Q: What does DD-PBE0 on HSE06 geometries give for N on the O site adjacent to Al on the La site in A-La2O3 (charge 0, spin 1/2, on the O site with 6 La at a mean 2.73 Å, about Cs symmetry, nucleus: N with 5 La at 2.43 to 2.75 Å, part of the defect and with the most spin) (remark: this charge is never the stable one)?
A: The isotropic hyperfine parameter A_iso of ¹⁴N is 15.9 MHz, the ¹⁴N anisotropic hyperfine constant b (A∥ = a + 2b) is 36.8 MHz, the ¹⁴N NQCC is 5.76 MHz and the N↑ − N↓ in the atom's Voronoi cell is 0.881 electrons.

Task: estimate the r²SCAN+rVV10 result for an N atom (bonded to 2 C and Sn, and to Zr of the surface; one of 2 alike) of intact adsorbed Sn(NMe2)4 on ZrO2(-111) (monoclinic, clean surface) (adsorption density 0.75 nm⁻²).
Answer: d(N–C) 1.47 Å, d(N–Sn) 2.17 Å, distance from adsorbate N to the bonded surface Zr atom 2.31 Å and height z (z = 0 at the top heavy atom of the adsorbate-free surface) 1.4 Å

Q: What does r2SCAN meta-GGA give for an O atom (bonded to 3 Ga; 3.39 Å from the defect) at interstitial H (charge -1; as a hydroxyl; nearest metals Ga at 2.5 Å, Ga at 2.5 Å, Ga at 2.6 Å, Ga at 2.6 Å and Ga at 3.0 Å) in In-Ga-O in the amorphous phase (In:Ga at. ratio 1:5) (remark: not checked against measurements; a learned potential made the glass; metals trap two of the electrons, and in HSE06 such forms are almost never as stable as charge +1; without the cell's charged background, about 0.2 eV higher per unit of positive charge; with the core hole its sign may differ)?
A: The ΔEB(O 1s, initial state) with respect to the pristine-film O average is -0.18 eV and the initial-state O 1s core-level binding energy shift relative to the same atom in the defect-free structure is 0.07 eV.

Task: estimate the r²SCAN+rVV10 result for the reaction 1/2 Br2(g) → Br(surface) on clean Mo(211) surface after uptake of 2.1 Br atoms/nm² (0.97 nm^2 surface supercell) (remark: this method missed its lab check; its electronic state is in doubt; r2SCAN+rVV10's magnetism here may be an artefact).
Answer: mean ΔE_rxn from zero up to this coverage -3.32 eV and mean ΔE_rxn from 1.0 nm⁻² up to this coverage -3.38 eV

Task: estimate the r2SCAN meta-GGA result for an O atom (bonded to 3 Ga and 1 Zn; 3.76 Å from the defect) at interstitial H (charge -1; as H on metal; nearest metals Zn at 1.8 Å, In at 1.9 Å, Ga at 2.9 Å, Zn at 2.9 Å and In at 3.1 Å) in amorphous multicomponent oxide with In, Ga and Zn cations in a mole ratio of 1:4:1 (remark: such values missed their lab check; a learned potential made the glass; usually not the lowest form at this charge).
Answer: C_Q(¹⁷O) 2.40 MHz and asymmetry parameter η of the electric field gradient tensor 0.84

Task: estimate the PBE0-D3(BJ)/SMD//B3LYP-D4 result for HF2⁻-induced Si–Si cleavage of Si(OH)3-Si(SiH3)3 in water (cluster model for Si) (extra explicit waters: 3, etchant: 1 M, mechanism: associative) (remark: this method missed its lab check).
Answer: Gibbs energy ΔG of the post-reactive complex relative to the reactants at infinite separation (25 °C) -75.1 kJ/mol

Q: What does HSE06 on r²SCAN+rVV10 geometries give for 2H-MoTe2 (P63/mmc) with S on 6.25% of the Te sites (1.6×10²¹ cm⁻³) (bulk layered crystal, periodic array of neutral dopants, at the undoped r2SCAN+rVV10 lattice, no spin-orbit coupling) (remark: not checked against measurements; the conduction band edge is ill-defined)?
A: The dopant-induced shift of the lowest CBM sublevel is -0.043 eV, the spectral weight of the lowest level of the split conduction band edge is 40 %, the doping-induced shift of the second-lowest level of the split conduction band edge is 0.109 eV and the spectral weight of the second-lowest level of the split conduction band edge is 55 %.

Q: What does r2SCAN meta-GGA give for Hf on the Y site adjacent to Ca on the Y site in bixbyite Y2O3 (lowest-energy structure taken separately for each charge) (remark: not checked against measurements)?
A: The lowest principal value of the force dipole tensor at defect charge q = 0 (positive when it dilates the crystal) is -7.5 eV, the second-largest principal component of the elastic dipole tensor for charge state 0 (positive if the defect expands the lattice) is -6.0 eV and the largest principal value of the elastic dipole tensor in charge state 0 (positive for lattice expansion) is -4.2 eV.